First-principles data

In5P2As3 [I-4m2, No. 119] by PET-OMat-S (machine-learned potential) => bulk modulus 52 GPa
ThSF2 [Pmmn] by GGA-PBEsol => bulk modulus 126 GPa
CaGeAs2O8 [C2/m, No. 12] by GGA-PBEsol => bulk modulus 71 GPa
Ru2PtMn [Pmmm, No. 47] by MACE-MPA-0 (machine-learned potential) => bulk modulus 248 GPa
MgLaAu2Zn2 [C2/m, No. 12] by r²SCAN => bulk modulus 85 GPa
MnRu2PtNi4 [P4/mmm, No. 123] by MACE-MPA-0 (machine-learned potential) => bulk modulus 222 GPa
Zr3Hf2TiGe2P [Ama2] by MACE-MPA-0 (machine-learned potential) => bulk modulus 152 GPa
CaEuMg4Cu4 [P-1, No. 2] by PET-OMat-S (machine-learned potential) => bulk modulus 42 GPa
SrBa3Au4 [P3m1] by HSE => bulk modulus 20 GPa
CoCu5 [P2/m], on the lattice of AlCu5 by GGA-PBEsol => bulk modulus 130 GPa
SiGe [P3m1, No. 156] by LDA => bulk modulus 86 GPa
RbLiHgSe2 [I-4m2, No. 119] by r²SCAN => bulk modulus 24 GPa
Cu4P6N12O [I-43m, No. 217] by PET-OMat-S (machine-learned potential) => bulk modulus 143 GPa
W7Ge [I4/mmm, No. 139] by PET-OMat-S (machine-learned potential) => bulk modulus 270 GPa
SrSbO3 [C2/m, No. 12] by r²SCAN => bulk modulus 142 GPa
Ti3MoCo2Cu2 [P4mm, No. 99] by r²SCAN => bulk modulus 180 GPa
cubic barium zirconium oxide [Pm-3m, No. 221] by r²SCAN => bulk modulus 164 GPa
Sc2Rh4Au2B [I4/mmm, No. 139] by MACE-MPA-0 (machine-learned potential) => bulk modulus 170 GPa
Mg2Sn2P3As [C2, No. 5] by PET-MAD-S 1.6 (machine-learned potential) => bulk modulus 57 GPa
Ge6Se5 [C2/m, No. 12] by MACE-MPA-0 (machine-learned potential) => bulk modulus 16 GPa
Zr3Si5C8 [P3m1, No. 156] by PET-OMat-S (machine-learned potential) => bulk modulus 165 GPa
Ba2AsH [P4/nmm, No. 129] by vdW-DF3-opt2 => bulk modulus 36 GPa
Cu2AuGaSe4 [I-42m, No. 121] by PET-MAD-S 1.6 (machine-learned potential) => bulk modulus 68 GPa
CoCu5Ni2 [I4/mmm] by EAM (force field) => bulk modulus 129 GPa
IBrCl2 [P-1, No. 2] by HSE06+D3(BJ) => bulk modulus 11 GPa
PtPdZnGa [P4mm] by PET-OMAD-S (machine-learned potential) => bulk modulus 165 GPa
La3HgO [Pm-3m] by MACE-MPA-0 (machine-learned potential) => bulk modulus 68 GPa
Pd4MnNi4 [I4/mmm, No. 139] by SevenNet-0 (machine-learned potential) => bulk modulus 151 GPa
RhIn3 [Pnma] by MACE-MPA-0 (machine-learned potential) => bulk modulus 81 GPa
Ba3Fe2GeO9 [P-3m1, No. 164] by GGA-PBEsol => bulk modulus 163 GPa
PdPtAgZn [I4/mmm] by r²SCAN => bulk modulus 160 GPa
Pt16ZrBi [C2/m] by PET-OMat-S (machine-learned potential) => bulk modulus 212 GPa